crystal & symmetry & functional & mean interatomic distance between lutetium and its 6 nearest neighbouring atoms [angstrom] \\
\hline
lutetium pyrogermanate & C2/m & DFT-r2SCAN & 2.233 \\